Computed values

r²SCAN+rVV10 run on rocksalt AlN co-doped with 4.17% Be on the cation sublattice and 4.17% O on the anion sublattice, stress-free, Al₄₆Be₂N₄₆O₂ SQS supercell, one configuration finished: Q_Bader(Al), mean = 2.55 e, Q_Bader(Be), mean = 1.75 e, Q_Bader(N), mean = -2.54 e, Q_Bader(O), mean = -1.79 e
LAK + Boltzmann transport with a constant mean free path run on CaPd₂Si₂ (No. 139), r²SCAN geometry (remark: not checked against measurements) finished: relative resistivity change in a transverse magnetic field (orbital effect, averaged over three axes, B times mean free path of 100 T nm) = 1.2 %, relative resistivity change in a transverse magnetic field (orbital effect, averaged over three axes, B times mean free path of 1000 T nm) = 34 %, orbital magnetoresistance with field parallel to current (average of three axes, B times mean free path = 100 T nm) = 0.69 %, orbital magnetoresistance with field parallel to current (average of three axes, B times mean free path = 1000 T nm) = 19 %
r2SCAN run on Cu (No. 225), substitutional In-Pt pair (both on Cu sites), 108-site supercell, pair separation 2.66 Å, lattice-site separation 2.53 Å, 4 common host neighbors finished: change in relaxation volume upon pair formation = 0.2 Å^3, maximum host-atom displacement = 0.11 Å, Bader charge on In = 0.52 e, shortest In-Cu interatomic distance = 2.57 Å, off-centre shift of indium relative to its lattice site = 0.06 Å, Bader charge on Pt = -0.79 e
PBEsol ΔSCF on r²SCAN+rVV10 geometries run on bare RuAl(110), surface Ru atom (bonded to 6 Al and 4 Ru, and to Cl of the adsorbate; 0.1 Å above the adsorbate-free surface's top heavy atom) beside intact adsorbed PCl3, coverage 1.00 per nm² (remark: its lab check passed, but had no case like this; at best metastable, as a reacted form is lower) finished: binding energy offset of the ruthenium 3d5/2 photoemission peak from the substrate's own peak = 0.11 eV
HSE06 on r²SCAN geometries run on amorphous oxide of Ga and Zn in the atomic ratio 5:1, O atom (bonded to 2 Ga and 1 Zn; 3.55 Å from the defect) at interstitial H (charge -1; as H on metal; nearest metals Ga at 1.5 Å, Ga at 1.8 Å, Ga at 3.0 Å, Ga at 3.1 Å and Ga at 3.2 Å) (remark: such values missed their lab check; a learned potential made the glass; usually not the lowest form at this charge) finished: ¹⁷O quadrupolar coupling constant C_Q = 5.41 MHz
r²SCAN on r²SCAN+rVV10 geometries run on 8-cation-layer unsupported (100) slab of anatase TiO₂ (space group I41/amd), 2×1 surface unit cell, area 72 Å², H₂O adsorbed on both sides, 7 on each (remark: not checked against measurements; some molecules are loosely bound and turn easily; sensitive to the arrangement of H) finished: magnitude of the vacuum-level offset between the two faces = 0.00 eV
PBEsol on r²SCAN geometries run on Ta interstitial in a-TiSi, relaxed from the largest voids, site-averaged (remark: the same calculation in r2SCAN missed its lab check; a learned potential made the glass; single hops understate the barrier to diffusion) finished: Em of the easiest single hop = 1.32 eV, solution energy at the transition state of the lowest-barrier hop (bulk Ta reference) = 1.27 eV
PBEsol ΔSCF on r²SCAN+rVV10 geometries run on gaseous bis(cyclopentadienyl)dimethyltitanium (TiCp2Me2), Ti atom (bonded to 12 C), gas phase, single molecule (remark: less sure for a transition metal in a compound) finished: XPS chemical shift of Ti 2p3/2 vs. Ti bonded to 4 Cl in TiCl₄(g) = -3.56 eV
harmonic transition-state theory on optB88-vdW//rev-vdW-DF2 run on SiHCl₂* → SiHCl* + Cl* on Si-terminated TiSi(210) (b < c < a) (remark: the same calculation in rev-vdW-DF2 missed its lab check on barriers) finished: log10 of the rate constant of the forward reaction in s⁻¹ at 200 °C = 11.6, log10 of the rate constant of the forward reaction in s⁻¹ at 300 °C = 11.8, log10 of the rate constant of the forward reaction in s⁻¹ at 400 °C = 12.0, log10 of the reverse reaction rate per site in s⁻¹ at unit coverages and 300 °C = 10.7
r2SCAN run on Rh interstitial in a-Mo₂C, relaxed from the largest voids, site-averaged (remark: a learned potential made the glass) finished: electrons lost by Rh at the lowest-barrier hop's transition state (Bader analysis) = -0.58 e, Bader volume of Rh at the transition state of the easiest hop = 16.6 Å^3, magnetic moment on Rh at the transition state for the lowest-energy-barrier hop = 0.0 Bohr magnetons, first-neighbor distance of Rh at the saddle of the hop with the lowest activation energy = 2.25 Å
r²SCAN with HSE06 band edges run on cubic O₃Y₂, substitutional Ge impurity at the Y site (GeY), at the 8a Wyckoff position, CN = 6 (O), d_avg = 2.28 Å, growth conditions most favourable for incorporation, Δμ(Ge) = 0 eV, Δμ(Y) = -5.13 eV, zero = pure element (remark: not checked against measurements) finished: defect formation energy at the valence band maximum (q = +1) = -1.52 eV, defect formation energy at the valence band maximum (q = 0) = 2.60 eV, defect formation energy at the valence band maximum (q = -1) = 5.71 eV, defect formation enthalpy with the Fermi energy at midgap = 1.31 eV
r2SCAN run on amorphous In-Ga-Zn oxide (In:Ga:Zn = 5:1:3), O atom (bonded to 2 In and 2 Zn; 3.94 Å from the defect) at interstitial H (charge -1; as H on metal; nearest metals In at 1.8 Å, Zn at 1.9 Å, In at 2.3 Å, Ga at 2.5 Å and Zn at 3.4 Å) (remark: not checked against measurements; a learned potential made the glass; usually not the lowest form at this charge; without the cell's charged background, about 0.2 eV higher per unit of positive charge; with the core hole its sign may differ) finished: ΔEB(O 1s, initial state) with respect to the pristine-film O average = 0.27 eV, defect-induced initial-state shift in the O 1s binding energy of the same atom = 0.05 eV
r²SCAN+rVV10 run on adsorbed Mo monomer on two Mo monolayers grown pseudomorphically on Ta(110) (remark: the added element's arrangement is assumed) finished: nearest-neighbor Mo distance at the lowest-energy site = 2.39 Å, vertical distance above the outermost atom of the clean surface, at the minimum-energy site = 1.69 Å, atoms-in-molecules (AIM) charge at the lowest-energy site = -0.18 e, magnitude of the Hirshfeld atomic spin population N↑ − N↓ of the adatom at the minimum-energy site = 0.00 Bohr magnetons
harmonic transition-state theory on rev-vdW-DF2 run on reaction CoCp(CO)2* → CoCp(CO)* + CO* on Si-terminated CoSi2(111) (remark: this method missed its lab check on barriers) finished: log10 of the rate constant of the forward reaction in s⁻¹ at 200 °C = 4.4, log10 of the rate constant of the forward reaction in s⁻¹ at 300 °C = 5.8, log10 of the rate constant of the forward reaction in s⁻¹ at 400 °C = 6.8, log10 of the reverse reaction rate per site in s⁻¹ at unit coverages and 300 °C = -3.5, log10 of the reaction probability per gas-surface collision at 300 °C = -1.5
B2GP-PLYP-D3(BJ)//ωB97X-D3(BJ) run on gaseous ZnMeBr, name: bromo(methyl)zinc finished: vertical ionisation energy (VIE) = 10.42 eV
r²SCAN-D4//ωB97X-D3(BJ) run on the gas-phase dissociative electron attachment e⁻ + SnOCl → SnCl⁻ + O (remark: not checked against measurements) finished: thermochemical threshold at 0 K = 2.12 eV